Calculated properties

HfZrO4 in Pc, Mg on Hf's site next to W on Hf's site, polar orthorhombic phase, Hf and Zr in alternate (001) planes, charge -2, spin 1, about C1 symmetry, nucleus: Hf with 7 O at 2.05 to 2.25 Å, 3.53 Å from the atom with the most spin by PBEsol on HSE06 geometries (remark: hardly checked against measurements for such a metal; the isotropic part lacks core polarization) => isotropic ¹⁷⁷Hf hyperfine coupling a 4.22 MHz, axial ¹⁷⁷Hf hyperfine coupling b (A∥ = a + 2b) 0.30 MHz
4H-SiC, Mg_Si-F_i associate, 4H polytype, charge -1, C1 but nearly Cs symmetry, local vibrational mode: the highest of 6 found about its light atoms, mainly a stretch of C-F by DFT (r2SCAN) (remark: the structure changed as it relaxed; further local modes may be missing) => isotope shift of the harmonic wavenumber (²⁶Mg in place of ²⁴Mg at the defect's Mg) -0.9 cm-1, isotope shift of the harmonic wavenumber (¹³C in place of ¹²C at a C 1.43 Å from the defect's F) -15.8 cm-1
C in Fd-3m, Si on C's site next to interstitial H, net spin 1 μB at charge 0 and 0 μB at charge -1, in a metastable form at charge 0 by DFT (r2SCAN) (remark: the pair isn't bound at some charges; such barriers missed their lab check, and real ones can be far lower) => Marcus capture barrier (electron capture at charge 0) 1.15 eV
BPSG oxide with atomic ratios B/Si = 3/14 and P/Si = 2/14 (simulation cell Si28B6P4O75), reaction P-O + HBr → P-Br + H-O of one molecule with one P-O bond, one representative 1.56 Å P–O bond in a 138° P–O–Si linkage, with 4 O ligands on the attacked P and 1 P and 1 Si on the leaving O by PBE0-D3(BJ) on r²SCAN+rVV10 geometries (remark: the glass is a bond-switching model) => calculated gap of the cell at Γ (before the molecule comes) 7.73 eV, calculated gap of the cell at Γ (with the molecule beside it, before it reacts) 6.81 eV, calculated gap of the cell at Γ (at the transition state) 5.23 eV, calculated gap of the cell at Γ (in the product) 7.44 eV
tetragonal PbTiO3 in P4mm, interstitial Co by DD-RSH-CAM (remark: a lower state may be missing; a further charge may be stable; this method missed its lab check) => lowest stable charge -1 e
zinc-blende GaAs in #216, Zn_Ga-V_As associate, ground-state structure at each charge state q by DD-r²SCAN => lowest principal value of the elastic dipole (positive if it expands the crystal) (charge +2, Fermi level at the valence band top) 7.1 eV, middle principal value of the elastic dipole (positive if it expands the crystal) (charge +2, Fermi level at the valence band top) 10.1 eV, highest principal value of the elastic dipole (positive if it expands the crystal) (charge +2, Fermi level at the valence band top) 10.1 eV
amorphous In-Ga-Zn oxide (In:Ga:Zn = 2:3:1), Zn atom (bonded to 4 O at 1.95 to 1.99 Å), defect-free, quenched sample 5 by LAK on r²SCAN geometries (remark: such values missed their lab check; a learned potential made the glass) => quadrupole coupling C_Q of ⁶⁷Zn 20.6 MHz
C1 Hf1 in #225, vacancy-mediated migration of iridium, on the Hf sublattice, in a pair with one Hf vacancy by RPBE on r²SCAN geometries (remark: the same calculation in r2SCAN missed its lab check) => activation energy of diffusion at a fixed vacancy concentration 3.94 eV
B1 N1 in #216, lattice B atom given an initial recoil energy, 184-atom simulation box at 0 K, individual trajectory at recoil energy 74 eV, 4 bonded N neighbours, impulse along [0.34 0.92 -1] at 49° to the direction towards one of them, B atom 2.5 Å forward along the recoil axis and 0.6 Å off it by r²SCAN molecular dynamics => kinetic energy of the struck atom (at 22.65 fs) 1.63 eV, kinetic energy of the struck atom (at 34.66 fs) 0.64 eV, kinetic energy of the struck atom (at 51.6 fs) 0.44 eV, kinetic energy of the struck atom (at 75.95 fs) 0.36 eV, kinetic energy of the struck atom (at 115.38 fs) 0.66 eV, kinetic energy of the struck atom (at 171.25 fs) 0.28 eV
homogeneous gas-phase protolytic reaction between WBr3Cl2 and HCl producing WBr2Cl3 and HBr by transition-state theory with Eckart tunneling on ωB97M-V//ωB97X-D3(BJ) (remark: this method missed its lab check on rates; strong spin-orbit coupling is left out) => log10 of the rate constant in cm³ molecule⁻¹ s⁻¹ (100 °C, high-pressure limit) -16.3, log10 of the rate constant in cm³ molecule⁻¹ s⁻¹ (200 °C, high-pressure limit) -15.8, log10 of the rate constant in cm³ molecule⁻¹ s⁻¹ (300 °C, high-pressure limit) -15.4, log10 of the rate constant in cm³ molecule⁻¹ s⁻¹ (400 °C, high-pressure limit) -15.1
Bi3 Sb1 Te6 in #166, point defect As_Te, ordered alloy, 6c site with 3 Bi nearest neighbors at an average distance of 3.07 Å by r²SCAN+rVV10 with HSE06 band edges (remark: this method missed its lab check) => highest stable charge 0.00 e, lowest stable charge -1 e
reaction CH3CH2CH3* → CH3CH2CH2* + H* on Al-terminated D023-ZrAl3(110) by RPBE//rev-vdW-DF2 (remark: the reactant is unbound in this method, so this means little) => activation barrier from the adsorbed reactant 1.55 eV